Within r2SCAN+rVV10, the band of the umbrella of CH3 bonded to C (the higher in wavenumber of 2 such; one mode per cell) at the reacting site after the step Ru(dmbd)(CO)3 → Ru(dmbd)(CO)2* + CO* (dmbd = 2,3-dimethylbutadiene) on bare W(110) (1.1 nm² cell) (remark: not checked against measurements; the product may have lower forms) is found to have an IIR per cell (E ⊥ surface) of 2.1 km/mol. Within DFT-PBEsol, the band of the antisymmetric deformation of CH3 bonded to Al and Rh (the lower in wavenumber of 2 such; one mode per cell) at the reacting site before the step Cl* + AlMe2* → AlMe2Cl (earlier: AlMe2Cl monomer dissociates at its bond to Cl) on adsorbate-free Rh(111) (1.0 nm² cell) (remark: not checked against measurements) is found to have an IIR per cell (E ⊥ surface) of 0.0 km/mol. Within rev-vdW-DF2, the band of the antisymmetric Ge-H stretch of GeH3 bonded to Ge (2 modes per cell) at the reacting site after the step GeH4(g) → GeH3* + H* (at two bonded surface atoms (bare Ge and bare Ge)) on otherwise H-covered Ge(110) (1.4 nm² cell) (remark: not checked against measurements; the product may have lower forms) is found to have an IIR per cell (E ⊥ surface) of 0.7 km/mol. Within DFT-PBEsol, the band of the rock of NH2 bonded to Si (2 modes per cell) at the reacting site before the step N-H* + Hf(NEtMe)4 → N-Hf(NEtMe)3* + HNEtMe on Si(100)-(2×1) surface made up of H–Si–Si–NH₂ dimers with all NH₂ groups on one side of the row (1.2 nm² cell) (remark: not checked against measurements) is found to have an IIR per cell (E ⊥ surface) of 0.1 km/mol. The band of the antisymmetric C-H stretch of CH3 bonded to N (mixed with the antisymmetric C-H stretch of CH3 bonded to Si; the higher in wavenumber of 2 such; 2 modes per cell) at the reacting site after the step SiMe2(NMe2)2 → SiMe2(NMe2)* + NMe2* on bare α-Al₂O₃(0001) slab (1.4 nm² cell) was studied in r2SCAN+rVV10 (remark: not checked against measurements; other bonds also changed, which the equation doesn't show; the product may have lower forms), where its IIR per cell (E ⊥ surface) equals 0.1 km/mol. The band of the symmetric N-H stretch of NH2 bonded to Hf (3 modes per cell) at the reacting site after the step N-HfCl(NH2)2* + NH3 → N-Hf(NH2)3* + HCl (earlier: HfCl4 binds at N-H and loses Cl as HCl, then NH3 replaces the grafted group's Cl with NH2, releasing HCl (twice)) on β-Si3N4(0001) with 6.0 NH2 and 6.0 NH per nm² (1.5 nm² cell) was studied in DFT-PBEsol (remark: not checked against measurements; the product may have lower forms; rough, from few k-points), where its integrated IR absorption intensity per cell, summed over both in-plane polarisations equals 3.9 km/mol. The band of the rock of CH3 bonded to Si (the highest in wavenumber of 3 such; 3 modes per cell) at the reacting site after the step SiMe3(NMe2) → SiMe3* + NMe2* on pristine β-Ga₂O₃(010) (1.4 nm² cell) was studied in rev-vdW-DF2 (remark: not checked against measurements; the product may have lower forms), where its IIR per cell (E ⊥ surface) equals 62 km/mol. Within rev-vdW-DF2, the band of the O-H stretch of weakly hydrogen-bonded OH bonded to Si (3 modes per cell) at the reacting site after the step O-SiMe3* + WF6 → O-WF5* + SiMe3F (earlier: SiMe3(NMe2) binds at O-H and loses NMe2 as HNMe2) on α-cristobalite SiO2(101) with 4.9 single silanols per nm² (1.6 nm² cell) (remark: not checked against measurements; the product may have lower forms) is found to have an IIR per cell (E ⊥ surface) of 64 km/mol. Within r2SCAN+rVV10, the band of the scissor of NH2 bonded to Ga (2 modes per cell) at the reacting site before the step N-H* + SiMe3(NMe2) → N-SiMe3* + HNMe2 on NH₂/H-terminated GaN(10-10) (one NH₂ on each surface Ga, one H on each surface N) (1.0 nm² cell) (remark: not checked against measurements) is found to have an IIR per cell (E ⊥ surface) of 20 km/mol. Within DFT-PBEsol, the band of the C-C stretch of CH bonded to two C and Ru (mixed with the bend of CH bonded to two C and Ru; the highest in wavenumber of 3 such; 2 modes per cell) at the reacting site before the step C5H5* → C5H4* + H* (earlier: Cp is adsorbed alone) on adsorbate-free Ru(0001) (1.0 nm² cell) (remark: not checked against measurements) is found to have an IIR per cell (E ⊥ surface) of 0.0 km/mol. Within DFT-PBEsol, the band of the bend of CH bonded to two C (mixed with the bend of CH bonded to two C and Cu; the 6th highest in wavenumber of 8 such; one mode per cell) at the reacting site after the step aniline → NHPh* + H* (aniline dissociates at a bond to H) on adsorbate-free Cu(111) (0.9 nm² cell) (remark: not checked against measurements; the product may have lower forms) is found to have an IIR per cell (E ⊥ surface) of 0.7 km/mol. The band of the antisymmetric C-H stretch of CH3 bonded to Mo and Si (2 modes per cell) at the reacting site after the step SiHMe3 → SiMe3* + H* on adsorbate-free Mo(110) (1.1 nm² cell) was studied in DFT-PBEsol (remark: not checked against measurements; the product may have lower forms), where its IIR per cell (E ⊥ surface) equals 0.0 km/mol. Within r2SCAN+rVV10, the band of the Al-O stretch of OH bonded to Al (mixed with the skeletal bend at Ga bonded to five O; the lower in wavenumber of 2 such; one mode per cell) at the reacting site after the step O-AlMe(OiPr)* + H2O → O-Al(OH)(OiPr)* + CH4 (earlier: AlMe2(OiPr) monomer binds at O-H and loses Me as CH4) on amorphous InGaZnO₄ with 6.9 OH/nm² (1.2 nm² cell) (remark: not checked against measurements; one small patch, and a learned potential made the glass; the product may have lower forms) is found to have an IIR per cell (E ⊥ surface) of 3.0 km/mol. Within DFT-PBEsol, the band of the rock of CH3 bonded to N (the 3rd highest in wavenumber of 3 such; 6 modes per cell) at the reacting site after the step O-H* + Hf(NMe2)4 → O-Hf(NMe2)3* + HNMe2 on Si₀.₅Ge₀.₅(100) with each dimer bearing OH at its Si end and H at its Ge end, on alternating sides from dimer to dimer along the row (1.2 nm² cell) (remark: not checked against measurements; one random arrangement of the alloy; the product may have lower forms) is found to have an IIR per cell (E ⊥ surface) of 1.7 km/mol. The band of the O-H stretch of OH bonded to three La (the lower in wavenumber of 2 such; one mode per cell) at the reacting site before the step O-H* + O-HfCl3* → (O)2HfCl2* + HCl (earlier: HfCl4 binds at O-H and loses Cl as HCl) on hydroxylated hexagonal La₂O₃(0001) at a coverage of 10.0 OH per nm² (1.2 nm² cell) was studied in rev-vdW-DF2 (remark: not checked against measurements; one of several forms of this termination), where its IIR per cell (E ⊥ surface) equals 16 km/mol. Within rev-vdW-DF2, the band of the bend of OH bonded to two Hf (the 3rd highest in wavenumber of 3 such; 3 modes per cell) at the reacting site before the step O-H* + MoO2Cl2 → O-MoO2Cl* + HCl on (001) facet of monoclinic HfO₂ hydroxylated to 7.6 bridging OH sites per nm² (1.1 nm² cell) (remark: not checked against measurements; less sure, as it couples to atoms that were held) is found to have an IIR per cell (E ⊥ surface) of 49 km/mol.